When an O atom (bonded to 3 Ga; 3.33 Å from the defect) at an O vacancy (charge +2; the missing O was bonded to 4 Ga; nearest metals Ga at 2.1 Å, Ga at 2.1 Å, Ga at 2.3 Å, Ga at 2.4 Å and Ga at 3.1 Å) in amorphous Ga2O3 is calculated with r2SCAN meta-GGA (remark: not checked against measurements; a learned potential made the glass; without the cell's charged background, about 0.2 eV higher per unit of positive charge; with the core hole its sign may differ), the initial-state O 1s binding-energy shift (relative to its element's mean in the defect-free film) is 0.34 eV and the initial-state O 1s binding-energy shift (relative to the same atom without the defect) is 0.31 eV.

We ran r2SCAN meta-GGA on an O atom (bonded to 2 In and 1 Ga; 2.96 Å from the defect) at an O vacancy holding two H (charge +2; as one H on metal and a hydroxyl; the missing O was bonded to 2 In and 1 Ga; nearest metals Ga at 1.9 Å, In at 2.2 Å, In at 2.2 Å, In at 3.4 Å and In at 3.7 Å) in amorphous In-Ga oxide (In:Ga = 2:1) (remark: not checked against measurements; a learned potential made the glass; without the cell's charged background, about 0.2 eV higher per unit of positive charge; with the core hole its sign may differ) and found that its initial-state O 1s binding-energy shift (relative to its element's mean in the defect-free film) is 0.03 eV and its initial-state O 1s binding-energy shift (relative to the same atom without the defect) is 0.09 eV.